rock-salt ScSe in Fm-3m, -2% biaxial strain in the (001) plane by GW (G0W0 from PBEsol) -> density of states within about 0.2 eV of the Fermi energy 0.533 states/eV per atom, average electron speed at the Fermi level 7.448 10⁵ m/s
In2Ga2N3Sb in Amm2, #38 by r2SCAN (remark: doubtful) -> density of states within about 0.2 eV of the Fermi energy 0.139 states/eV per atom